DFT results

With r²SCAN, we obtain for the (110) surface of Cd27Be6Ga2S35 [#1] a surface formation energy of 0.56 J m-2.
With r²SCAN, we obtain for the (01-12) surface of Sn5As6 [#156] (remark: perhaps lowered by a distortion) a surface formation energy of 0.43 J m-2.
With r²SCAN, we obtain for the (010) surface of Sc3Ti2Ge3 [#63] a surface formation energy of 1.20 J m-2.
Calculations on the (111) surface of NiPd2Si3 [#62] (spin-unpolarized) with r²SCAN yield a surface formation energy of 1.47 J m-2.
Calculations on the (100) surface of NaCl-type ScS with r²SCAN+rVV10 yield a surface formation energy of 0.77 J m-2.
With r²SCAN+rVV10, we obtain for the (103) surface of chalcopyrite CdSiAs2 [#122] a surface formation energy of 0.89 J m-2.
With r²SCAN, we obtain for the (130) surface of Zn2Be3Te5 [#36] a surface formation energy of 0.31 J m-2.
Calculations on the (101) surface of Nb6O [#136] with r²SCAN yield a surface formation energy of 2.23 J m-2.